## Au<sub>2</sub>InSb<sub>2</sub>Sn in R3m, uniaxially strained by +1.5% along [0001], zero transverse strain
PBE results
density of states within about 0.2 eV of the Fermi energy: 0.457 states/eV per atom
strain-induced change in total energy: 1.260 meV per atom
σ (uniaxial, tension positive): 0.955 GPa

## Sc3TiN4 in Pm-3m, +1% uniaxial strain along [111]
PBEsol results
remark: doubtful
density of states within about 0.2 eV of the Fermi energy: 0.161 states/eV per atom